| crystal | symmetry | case | method | result | experimental value |
|---|---|---|---|---|---|
| PbCdSSe | Pmm2, no. 25 | - | DFT-PBEsol | atomic volume 25.3 Å³/atom | - |
| Ta2S5 | I4/mmm, no. 139 | - | DFT (LDA) | atomic volume 32.7 Å³/atom | - |
| LuF3 | P-3m1 | +1.2% biaxial strain in the (0001) plane | PET-MAD-S 1.6 (machine-learned potential) | atomic volume 14.0 Å³/atom | - |
| YLuSi2O7 | C2 | +1% uniaxial strain along [001] | DFT-PBE | theoretical band gap 4.76 eV | - |
| HfCoIr2Si4 | Pm, no. 6 | - | DFT-PBEsol | theoretical band gap 0.00 eV | - |
| zinc-blende GaN | - | - | DFT-PBE | ⟨ε∞⟩ 6.121 | electronic permittivity 5.35 (zinc blende, single crystal, 300 K) |
| Ba3Ti2ZrO9 | Cmmm, no. 65 | -0.8% (001) biaxial strain | DFT (r2SCAN) | maximum first-shell bond length around titanium 2.055 Å; strain along the (001) plane normal 0.528 % | - |
| Mo2C | Pbcn | - | DFT-PBEsol | density of states N(E) averaged over approximately EF ± 0.4 eV 0.549 states/eV per atom | - |
| Au3Pd4Sn2 | P-3m1, no. 164 | lattice fixed to that of Au3In4Sn2 | DFT-PBEsol | mean nearest-neighbour distance 2.696 Å; first-shell ⟨d⟩ at the Pd site 2.963 Å | - |
| BaCoInF7 | C2/c, no. 15 | - | DFT (r2SCAN) | maximum site-projected spin moment 2.750 μ_B | - |
| eta2-AlCu | - | - | DFT (LDA) | lattice parameter a 11.82 Å; b 4.017 Å; lattice parameter c 6.767 Å; volumetric mass density 5.703 g/cm³; mean nearest-neighbour distance 2.418 Å; β (conventional cell) 124.9 deg | density 5.31 g/cm³ (η) |
| TiMo3C4 | C2/m | - | DFT-PBEsol | ΔEf -0.25 eV per atom | - |